Computed values

O2(ads) → 2 O(ads) on Rh(111) covered with 3.0 PF3 nm⁻², 1.01 nm² cell by rev-vdW-DF2 -> O–O distance at the transition state (breaking bond) 1.65 angstrom, magnitude of the TS imaginary frequency with the slab atoms held fixed 406 cm⁻¹, net Bader charge of the adsorbate at the transition state -0.88 e, ΔZPE‡ (forward) -0.03 eV